Computed values

| Formula | Symmetry | System | Method | Electron effective mass m* [m0] | lab value |
|---|---|---|---|---|---|
| N-Nb2O5 | C2/m | +3% biaxial strain in the (100) plane | mTASK | 0.73 | unstrained Nb2O5 (phase not stated): electron mass 3 m_e (density-of-states) |
| BiOI | - | sheet, +0.75% biaxial strain in its plane | WC | 0.18 | - |
| krypton | No. 225 | pressurized to 4.5 GPa | TM | 0.38 | Kr (solid, Fm-3m) at ambient pressure: electron mass 0.5 m_e (from Wannier series of methyl iodide impurity, impurity absorption spectra) |
| tantalum tetrachloride | No. 12 | - | rev-vdW-DF2 | 2.07 | - |